DFT results

Crystal	Case	Theory	Remark	Isotropic HFCC of ²⁹Si [MHz]	²⁹Si dipolar hyperfine coupling T (A∥ = a_iso + 2T) [MHz]
diamond cubic silicon	Se_Si-Vac_Si associate, charge -1, spin 1/2, about Cs symmetry, nucleus: Si with 4 Si at 2.36 to 2.40 Å, 4.12 Å from the atom with the most spin, mean of 2 alike	DD-PBE0 on HSE06 geometries	sensitive to the k-mesh; rough, as it's sensitive to the k-mesh; the isotropic part lacks core polarization	-26.0	-3.72